SrGa2O4 (C2) by DFT (r2SCAN) → density 4.753 g/cm^3, avg. NN distance rNN 1.929 Å, a-axis length 9.120 Å, b lattice parameter 5.237 Å, c-axis lattice parameter 8.529 Å, angle β between the conventional lattice vectors a and c 93.28 °
BiF3 (Cmcm) by HSE06+D3 → density 8.066 g/cm^3, avg. NN distance rNN 2.290 Å, a-axis length 3.805 Å, b lattice parameter 7.934 Å, c-axis lattice parameter 7.255 Å, Bi-site bond length averaged over the 3 nearest neighbours 2.321 Å; vs observed: BiF3 (phase not stated): density 8.25 g/cm³ (293 K)
CuZnGa (P-62m, #189) by DFT (r2SCAN) → density 7.943 g/cm^3, avg. NN distance rNN 2.566 Å, a-axis length 7.121 Å, c-axis lattice parameter 2.837 Å, Cu-site bond length averaged over the 11 nearest neighbours 2.642 Å
Zr2TaCN (C2, #5) by DFT (r2SCAN) → density 9.214 g/cm^3, avg. NN distance rNN 2.213 Å, a-axis length 9.697 Å, b lattice parameter 5.615 Å, c-axis lattice parameter 6.143 Å, angle β between the conventional lattice vectors a and c 122.9 °
ZrTaW2Si2 (Fmm2, #42) by DFT (r2SCAN) → density 12.21 g/cm^3, avg. NN distance rNN 2.590 Å, a-axis length 5.082 Å, b lattice parameter 8.770 Å, c-axis lattice parameter 8.496 Å, Zr-site bond length averaged over the 15 nearest neighbours 3.004 Å
Sr3PtO4 (I4/mmm) by hybrid DFT (HSE06) → density 6.910 g/cm^3, avg. NN distance rNN 2.234 Å, a-axis length 6.123 Å, c-axis lattice parameter 6.691 Å, average distance from the Sr site to its first coordination shell 2.655 Å
ZnY4Se7 (Cm, #8) by DFT (PBEsol) → density 5.641 g/cm^3, avg. NN distance rNN 2.722 Å, a-axis length 12.94 Å, b lattice parameter 3.923 Å, c-axis lattice parameter 11.76 Å, angle β between the conventional lattice vectors a and c 106.1 °
Ba2Ga3Si3In2 (C2) by DFT (PBEsol) → density 5.706 g/cm^3, avg. NN distance rNN 2.785 Å, a-axis length 6.709 Å, b lattice parameter 10.32 Å, c-axis lattice parameter 6.703 Å, angle β between the conventional lattice vectors a and c 90.11 °
Ba2CdBi2 (Cmc21, #36) by DFT (r2SCAN) → density 6.628 g/cm^3, avg. NN distance rNN 3.225 Å, a-axis length 5.029 Å, b lattice parameter 18.74 Å, c-axis lattice parameter 8.560 Å, mean separation ⟨d⟩ between cadmium and its 4 closest neighbors 3.076 Å
NiIn2 (Fm-3m), -1% biaxial strain in the (001) plane by DFT (r2SCAN) → density 8.271 g/cm^3, avg. NN distance rNN 2.659 Å, shortest Ni–neighbor distance in the first coordination shell 2.659 Å, longest Ni–neighbour distance in the first coordination sphere 2.659 Å, lattice strain Δd/d0 of the (001) planes 0.828 %
In3BP3As (Amm2, #38) by DFT (r2SCAN) → density 4.819 g/cm^3, avg. NN distance rNN 2.283 Å, a-axis length 3.995 Å, b lattice parameter 7.931 Å, c-axis lattice parameter 11.38 Å, B-site bond length averaged over the 4 nearest neighbours 2.189 Å
LuInC3N6 (R3c, #161) by DFT (r2SCAN) → density 4.217 g/cm^3, avg. NN distance rNN 1.409 Å, a-axis length 6.190 Å, c-axis lattice parameter 29.18 Å, mean separation ⟨d⟩ between lutetium and its 6 closest neighbors 2.296 Å, mean separation ⟨d⟩ between indium and its 6 closest neighbors 2.251 Å